Crystal  Case  Theory  Remark  Average change in aluminum 2p binding energy from its perfect-crystal value for 2 atoms 2.8 Å from the defect center (initial-state approximation) [eV]  Average change in aluminum 2p binding energy from its perfect-crystal value for 3 atoms 3.0 Å from the defect center (initial-state approximation) [eV]
corundum (aluminum(III) oxide)  (Zn_{Al} + Ge_{Al}) complex, charge 0  r2SCAN  such values missed their lab check, which had only other elements  -0.03  -0.02